Simulation summary

compound & case & method & remark & result \\
\hline
Br adsorbed on clean Ir(111), coverage 1.3 nm⁻² & simulation cell with a 0.76 nm² cross-section parallel to the surface & r2SCAN+rVV10 & from a provisional projection & mean bromine–iridium ICOHP for added bromine bound to 3 iridium atoms in a face-centered cubic hollow site -1.75 eV; average Br-Ir bond order (ICOBI) for added Br at an fcc hollow site bonded to 3 Ir 0.28 \\
gas-phase reaction ScCl3(OH2) → ScCl3 + H2O & - & r2SCAN-D4//PBE0-D3(BJ) & not checked against measurements & bond dissociation energy at 298 K (as an enthalpy) 120.1 kJ/mol \\
clean (10$\bar{1}$0) surface of AlN & surface Al atom (bonded to 3 N, and to O of the adsorbate; 0.1 Å above the adsorbate-free surface's top heavy atom; one of 2 alike) beside reacted acetylacetone (enol) (split into C5H7O2 (on Al and N) and H (on N)), adsorbate coverage of 1.08 per nm² & r2SCAN ΔSCF on r2SCAN+rVV10 geometries & its lab check passed, but had no case like this; its calibration, in a metal, may not carry over; other products may be lower & Al 2p3/2 binding energy (referenced to the vacuum level of the adsorbate-free surface, calibrated to one measured line) 78.02 eV \\
Si-site-doped SiGe (F-43m) with 2.2×10²⁰ Sb atoms per cm³ (0.926% of that sublattice) & ordered-alloy model without spin-orbit coupling, periodic arrangement of neutral dopant atoms, undoped bulk r2SCAN cell dimensions & r²SCAN & not checked against measurements & zone-folding-corrected Fermi velocity ratio v$_F$(doped)/v$_F$(undoped band) 0.98; Bloch character of the unfolded band at the Fermi energy 97 %; Sb contribution to the band at the Fermi level 2.4 %; replaced-atom character of the undoped band at the Fermi surface 0.4 % \\